| Compound | Symmetry | System | Functional | Remark | Relaxed ΔW_sep per Sn atom (bulk-to-surface E_seg, negative if embrittling) [eV] | Relaxed (W_sep − W_sep,pure)/W_sep,pure [%] |
|---|---|---|---|---|---|---|
| Cu | Fm-3m | cleavage through a sheet of Sn on Cu sites in the (111) plane, 9.04 Sn per nm² or 1 per 2 primitive cells of the plane, neutral cell, cut between atomic planes 2.06 Å apart | RPBE on rescaled r²SCAN geometries | the same calculation in r2SCAN missed its lab check; the guests by themselves already part the crystal | -1.03 | -63.8 |